Computed values

We ran optB88-vdW on ordered Sc0.5In0.5N [P-4m2, #115] (+0.5% biaxial strain in the (001) plane) and found that its computed smallest direct gap is 1.986 eV.